Computed values

| Formula | System | Functional | Remark | Result |
|---|---|---|---|---|
| amorphous In-Ga oxide (In:Ga = 3:1) | In atom (bonded to 5 O; 3.85 Å from the defect) at interstitial H (charge -1; as H on metal; nearest metals In at 1.9 Å, In at 2.0 Å, Ga at 2.7 Å, In at 3.2 Å and In at 3.2 Å) | DFT (r2SCAN) | such values missed their lab check, which had only other elements; a learned potential made the glass; usually not the lowest form at this charge; includes a lasting rearrangement of the glass; the sign means little, as η is near 1 | ¹¹⁵In quadrupolar coupling constant C_Q -167 MHz; quadrupole asymmetry parameter η 0.96 |
| amorphous In-Ga-Zn oxide (In:Ga:Zn = 3:2:1) | In atom (bonded to 6 O at 2.04 to 2.39 Å), defect-free, quenched sample 5 | DFT (r2SCAN) | such values missed their lab check, which had only other elements; a learned potential made the glass | ¹¹⁵In quadrupolar coupling constant C_Q -272 MHz; quadrupole asymmetry parameter η 0.56 |
| amorphous In-Ga-O with In:Ga = 2:1 | In atom (bonded to 5 O; to 6 O without the defect; 2.60 Å from the defect) at an O vacancy (charge 0; the missing O was bonded to 4 In; nearest metals In at 1.6 Å, In at 2.2 Å, In at 2.2 Å, In at 2.6 Å and In at 3.6 Å) | DFT (r2SCAN) | such values missed their lab check, which had only other elements; a learned potential made the glass | ¹¹⁵In quadrupolar coupling constant C_Q -254 MHz; quadrupole asymmetry parameter η 0.57 |
| amorphous In-Zn oxide (In:Zn = 5:1) | In atom (bonded to 6 O at 2.12 to 2.26 Å), defect-free, quenched sample 7 | HSE06 on r2SCAN geometries | such values missed their lab check, which had only other elements; a learned potential made the glass | ¹¹⁵In quadrupolar coupling constant C_Q -134 MHz |